DFT results

According to r2SCAN, ThRhGa (P-62m) has a V/N of 20.3 Å^3/atom.
According to r²SCAN+D4, zirconium(IV) chloride (Fdd2) has a mass per unit volume of 2.96 g/cm^3 and a formation energy ΔEcp relative to the most competing phases of 33 meV atom⁻¹. In experiments on ZrCl4 (phase not stated), the density is 2.8 g/cm³ (monoclinic).
At the PBEsol level, Ac2MgO4 (Cmce) shows an electron effective mass in the lightest direction of 0.47 m₀, a maximum directional electron effective mass of 0.83 m₀, a DOS effective mass of electrons mde of 0.58 m₀, an energy of the next band above the CBM at the same k-point, relative to the CBM of 1.59 eV, a closest approach in energy of the next band to the lowest conduction band in the vicinity of the CBM of 1.43 eV and a lowest hole effective mass in any crystal direction of 0.78 m₀.
At the rev-vdW-DF2 level, wulfenite (PbMoO4) (I41/a) shows a calculated Eg^dir of 2.78 eV.